DFT results

- amorphous HfO2 with 6.7 OH per nm², Ta atom (bonded to 5 F, and to 2 O of the surface) of intact adsorbed TaF5, coverage 0.84 per nm²: PBEsol ΔSCF on r²SCAN+rVV10 geometries (remark: not checked against measurements; one small patch, and a learned potential made the glass; less sure, as electrons probably drifted into a level that the hole pulls down; less sure for a transition metal in a compound) tantalum 4f7/2 core-electron binding energy shift (ΔCEBE) from Ta bonded to 5 F in gaseous TaF₅ -3.31 eV
- alpha-quartz SiO2 (P3221), Tc on Si's site, charge -1, spin 2, about C2 symmetry, nucleus: Si with 4 O at 1.58 to 1.63 Å, 3.19 Å from the atom with the most spin, mean of 2 alike: r²SCAN on HSE06 geometries (remark: the isotropic part lacks core polarization) isotropic HFCC of ²⁹Si -6.39 MHz, silicon-29 dipolar hyperfine coupling constant (A∥ − A_iso)/2 -0.69 MHz
- Nb_Mg-doped MgZnO₂ (Pmc21) at 12.5% site fraction, 2.6×10²¹ Nb/cm³, ordered alloy, periodically repeated neutral dopants, lattice constants fixed at the undoped r2SCAN values, no SOC: HSE06 on r²SCAN geometries (remark: not checked against measurements) calculated energy gap of the pure host crystal 3.845 eV
- cyclo[C(CH(CH₃)₂)CHCHC(CH₃)(O)CHCH]_ad + O_ad → cyclo[C(C(CH₃)₂)CHCHC(CH₃)(O)CHCH]_ad + OH_ad on the (101̄1) surface of Ru: optB88-vdW//rev-vdW-DF2 (remark: not checked against measurements) energy of reaction with all species adsorbed separately 0.21 eV
- sixfold-coordinated site on ScF₃(100), reaction Sc(py)* + pyridine(g) → Sc(py)2* (py = pyridine) at a top Sc atom (originally bonded to 6 F), A = 1.62 nm² per surface cell: HSE06-D3(BJ)//r²SCAN+rVV10 (remark: not checked against measurements; a state may be metastable) reaction energy of ligand uptake -1.20 eV
- Rh(acac)3 adsorbed on Rh(211) precovered with 5.6 O per nm², 1.78 nm² cell, acac: acetylacetonate: rev-vdW-DF2 net adsorbate charge (Bader partitioning of the electron density) 0.29 e, change in surface work function after adsorption -1.29 eV, highest-frequency harmonic mode of the adsorbate 3118 cm⁻¹
- MnCl₂(101̄4), reaction Mn(CH3COO)* + Cl* + CH3COOH(g) → Mn(CH3COO)2* + HCl(g) at a top Mn atom (originally bonded to 5 Cl), A = 1.58 nm² per surface cell: RPBE//r²SCAN+rVV10 (remark: not checked against measurements) reaction energy of ligand uptake 0.75 eV
- non-crystalline In–Ga–Zn oxide with [In]:[Ga]:[Zn] = 3:1:2, In atom (bonded to 4 O; to 6 O without the defect; 2.69 Å from the defect) at an O vacancy (charge 0; the missing O was bonded to 2 In, 1 Ga and 1 Zn; nearest metals In at 1.7 Å, Ga at 1.8 Å, In at 2.7 Å, Zn at 2.7 Å and Ga at 3.6 Å): r²SCAN (remark: not checked against measurements; a learned potential made the glass; with the core hole its sign may differ) In 1s binding energy shift without final-state effects, relative to the In average in the defect-free film -0.02 eV, initial-state ΔBE(In 1s) vs. the same atom without the defect -0.02 eV
- the transition state of the gas-phase ligand exchange WO2Cl2 + In(CH3)3 → WO2(CH3)Cl + In(CH3)2Cl, singlet path: ωB97X-D3(BJ) magnitude of the imaginary vibrational frequency 94 cm⁻¹, r_O–In (extra reactant–reactant bond) 2.41 angstrom, Mayer bond order of the extra oxygen–indium bond connecting the two reactant fragments 0.15, overall charge on the first reactant's atoms by Hirshfeld (stockholder) partitioning 0.08 e
- cubic diamond (carbon), As substitutional complexed with the C self-interstitial (As(C)–Cᵢ), charge -1, Cs symmetry, local vibrational mode: the 2nd highest of 5 found about its light atoms: RPBE at r²SCAN's lattice (remark: the defect has a further local mode, which wasn't calculated) ω_harm 1650 cm⁻¹
- Y–O bond cleavage in YCl₂(H₂O)-OY(OH)₂(H₂O) (a cluster model of Y₂O₃) by HF in aqueous solution, with 3 extra explicit water molecules and 1 M etchant, route where the new group first attaches to the metal: PBE0-D3(BJ)/SMD//B3LYP-D4 (remark: this method missed its lab check; the change with temperature is unreliable; another path, with a much lower barrier, may be taken instead; the metal has fewer neighbors than in many solids, so may react far more easily than its film; the metal may hold too few waters; ωB97M-V's barriers on metals are below measured ones; forms with a further bridge, which can be much lower, were left out) log10 of the Eyring rate constant per bond (s⁻¹) at 80 °C and 1 M etchant 6.4
- gas-phase dissociative electron attachment e⁻ + VHEt3 → VHEt2⁻ (rearranged) + C2H5: PBE0-D3(BJ)//ωB97X-D3(BJ) (remark: not checked against measurements) reaction threshold energy from thermochemistry at 0 K 0.85 eV
- 4H-silicon carbide, substitutional Hg on the Si site (HgSi), 4H polytype, charge 0, spin 1, on the hexagonal site of Si, about Cs symmetry, nucleus: C with 4 Si at 1.88 to 1.90 Å, 5.49 Å from the atom with the most spin, mean of 2 alike: r²SCAN on HSE06 geometries (remark: in a test radical the isotropic part was over 25% off the all-electron value) A_iso(¹³C) 8.43 MHz, ¹³C anisotropic hyperfine parameter b (A∥ = a + 2b) 4.16 MHz
- reaction AlH2(Me-amd)* → AlH(Me-amd)* + H* on Co(0001), Me-amd: N,N'-dimethylacetamidinate: rev-vdW-DF2 (remark: the barrier may be too low, as DFT didn't follow the whole path) dTS(Al-H), breaking bond 2.10 angstrom, imaginary frequency of the transition state (magnitude, rigid slab) 323 cm⁻¹, net adsorbate charge at the transition state from Bader analysis 0.46 e, change in forward activation energy on including zero-point energy -0.05 eV
- bare Cu(110), band of the rock of CH3 bonded to Si (the higher in wavenumber of 2 such; 3 modes per cell) at the reacting site after the step SiMe3(NMe2) → SiMe3* + NMe2*, 1.1 nm² cell: rev-vdW-DF2 (remark: such values missed their lab check in r2SCAN+rVV10; the product may have lower forms) mean harmonic wavenumber weighted by IR intensity 805 cm⁻¹
- pristine GaN (101̄0) facet, surface N atom (bonded to 3 Ga, and to Ta of the adsorbate; 0.1 Å above the adsorbate-free surface's top heavy atom; one of 2 alike) beside intact adsorbed TaCl5, surface concentration Γ = 1.01 nm⁻²: PBEsol ΔSCF on r²SCAN+rVV10 geometries (remark: its lab check passed, but had no case like this; partly dissociated, with a bond stretched by over 18%) N 1s BE (vs. E_vac of the adsorbate-free surface, one-point calibration to experiment) 402.29 eV, N 1s binding energy shift relative to the substrate peak 0.21 eV